DFT results

| Formula | Space group | Functional | Enthalpy of formation [eV per atom] |
|---|---|---|---|
| tetragonal CrCu5Ga2 | P4/mmm | r2SCAN | 0.0 |
| monoclinic Cs2TlSb | P21/m | r²SCAN+rVV10 | -0.5 |
| trigonal Rb2GeF6 | - | r2SCAN | -3.0 |
| orthorhombic V2Rh3Pt3 | Pmmm | r2SCAN | -0.5 |
| hexagonal Al | P-62m | r2SCAN | 0.1 |
| orthorhombic Ho5Ni2In4 | Pbam | r2SCAN | -0.6 |
| cubic Ba4Bi3MnO12 | Im-3m | r2SCAN | -2.1 |
| monoclinic YCoZn11 | C2/m | r2SCAN | -0.2 |
| hexagonal K6TcAs4 | P63mc | r²SCAN+rVV10 | -0.5 |
| monoclinic C6H8CuIN2 | P21/c | r²SCAN+rVV10 | -0.1 |
| monoclinic Rb3PaPu2Se6 | C2/m | r²SCAN+rVV10 | -1.8 |
| triclinic SrCa7Mn7CrO21 | P1 | r²SCAN+U | -2.6 |
| tetragonal Y2MgTiN | P4/mmm | r2SCAN | -0.8 |
| trigonal KErSnI6 | P312 | r²SCAN+rVV10 | -1.2 |
| tetragonal FeIn2Se4 | I-42m | r²SCAN+rVV10 | -0.6 |
| monoclinic C13H22O3 | P21 | r²SCAN+rVV10 | -0.3 |
| Na2Tl2Cl7 | C2/m | r²SCAN+rVV10 | -1.3 |
| cubic LaZrAl4 | F-43m | r2SCAN | -0.5 |
| Ti4Fe3Pt | P4/mmm | r2SCAN | -0.4 |
| rhombohedral Mg4AgZn2 | R-3m | r2SCAN | -0.1 |
| orthorhombic K6Pd3Br4Cl8 | Amm2 | r²SCAN+rVV10 | -1.5 |
| tetragonal TaGe2 | P4/nmm | r2SCAN | -0.1 |
| tetragonal RuAgSn4 | I4/mcm | r2SCAN | 0.0 |
| tetragonal C2H12Cl4N4O2OsS2 | P-4 | r²SCAN+rVV10 | -0.6 |